DFT results

When TaN (tantalum nitride) in P-6m2 (WC-type structure, in hydrostatic tension) is calculated with DFT-r2SCAN (remark: past the first instability in r2SCAN), the shortest interatomic distance d(Ta–N) at the highest stress for pairs that were neighbours before straining is 2.58 angstrom and the length of the longest original Ta–N bond at the stress maximum is 2.58 angstrom.